First-principles data

Na/1H-MoSe2 monolayer with one upper-face Se monovacancy (one Na atom, no substrate); rev-vdW-DF2 on r2SCAN+rVV10 geometries (remark: the same calculation in r2SCAN+rVV10 missed its lab check); binding energy at the global-minimum site with respect to the free atom, positive if bound 2.01 eV; relative energy of the permeation transition state (reference: isolated atom) 3.58 eV; energy relative to an adatom on the pristine sheet at its deepest site -1.14 eV; saddle-point energy for permeation through the sheet, relative to an adatom on the pristine sheet 4.45 eV